First-principles data

formula & case & theory & remark & result \\
\hline
gaseous In & name: indium atom & ωB97M-V//ωB97X-D3(BJ) & not checked against measurements & adiabatic ionization energy 5.76 eV \\
In-Zn-O in the amorphous phase (In:Zn at. ratio 1:2) & O atom (bonded to 1 In and 3 Zn; 2.73 Å from the defect) at interstitial H (charge -1; as H on metal; nearest metals Zn at 1.6 Å, In at 2.3 Å, In at 2.5 Å, Zn at 2.8 Å and In at 3.1 Å) & r²SCAN & such values missed their lab check; a learned potential made the glass; the structure isn't a minimum in HSE06; usually not the lowest form at this charge; includes a lasting rearrangement of the glass; the sign means little, as η is near 1 & ¹⁷O quadrupolar coupling constant C_Q 1.93 MHz; asymmetry parameter of the nuclear quadrupole interaction 0.93 \\